Within r²SCAN on HSE06 geometries, an interstitial Co atom (Coᵢ) in 4H-silicon carbide in P6₃mc (4H polytype, charge 0, spin 1/2, about Cs symmetry, nucleus: Co with 4 C at 1.94 to 2.03 Å and 6 Si at 2.20 to 2.32 Å, part of the defect and with the most spin) (remark: this charge is never the stable one) is found to have a spin-up minus spin-down electron count in the atom's Voronoi cell of 0.737 electrons. A Zn–Zn defect pair (Zn_{Si}–Zn_{Si}) in silicon (charge -1, spin 1/2, about C2h symmetry, nucleus: Si with 4 Si at 2.36 Å, 3.84 Å from the atom with the most spin, mean of 4 alike) was studied in HSE06 (remark: probably depends on the cell's size), where its spin-up minus spin-down electron count in the atom's Voronoi cell equals 0.011 electrons and its local p-channel spin population (PAW-sphere projection) equals 0.005 electrons. Within PBEsol on HSE06 geometries, a vacancy–Ti defect pair (V_{O}–Ti_{Hf}) in monoclinic hafnium oxide in P2₁/c (charge -2, spin 1, on the O site with 4 Hf at a mean 2.20 Å, about C1 symmetry, nucleus: Hf with 7 O at 2.08 to 2.27 Å, 3.39 Å from the atom with the most spin) is found to have a spin-up minus spin-down electron count in the atom's Voronoi cell of 0.015 electrons. Y on Si's site in alpha-quartz SiO2 in P3221 (charge +1, spin 1, about C1 symmetry, nucleus: Si with 4 O at 1.60 to 1.66 Å, 1.66 Å from the atom with the most spin) was studied in r²SCAN on HSE06 geometries (remark: a lower, rearranged state exists), where its spin-up minus spin-down electron count in the atom's Voronoi cell equals -0.001 electrons. A Sn-site vacancy (V_{Sn}) in tetragonal rutile tin dioxide (charge -3, spin 1/2, about C1 symmetry, nucleus: Sn with 6 O at 2.06 to 2.07 Å, 3.56 Å from the atom with the most spin) was studied in PBEsol on HSE06 geometries, where its spin-up minus spin-down electron count in the atom's Voronoi cell equals -0.001 electrons. Within DD-PBE0 on HSE06 geometries, a Si-site vacancy (V_{Si}) in beta-silicon nitride (charge -1, spin 1/2, about C1 symmetry, nucleus: Si with 4 N at 1.69 to 1.75 Å, 1.69 Å from the atom with the most spin) is found to have a spin-up minus spin-down electron count in the atom's Voronoi cell of 0.000 electrons.